H2 dissociation (H2* → 2 H*) on Ru(10-15) with 2.4 preadsorbed acac ligands per nm², 1.69 nm² cell, acac: acetylacetonate / rev-vdW-DF2 (remark: this method missed its lab check on clean surfaces' barriers; the clean surface's cell may differ in width) / ΔΔE_TS (covered − clean, each vs. gas phase) 0.06 eV